{"compound": "MgHgSe2", "space_group": "P3m1, no. 156", "system": "conduction-band electrons", "method": "r2SCAN with spin–orbit coupling", "remark": "The undoped crystal's own electrons and holes change the coefficient by 10 μV/K or more up to 10¹⁸ per cm³ at 900 K, and the second set's often at heavier doping and lower temperature too. Those values hang on the gap, and on giving electrons and holes the same relaxation time. r2SCAN usually makes a gap too narrow. HSE06 gives these bands a gap of 1.03 eV", "Seebeck coefficient S at T = 600 K and doping concentration 1e+18 cm⁻³ [μV/K]": -286, "Seebeck coefficient S at T = 600 K and doping concentration 1e+19 cm⁻³ [μV/K]": -122}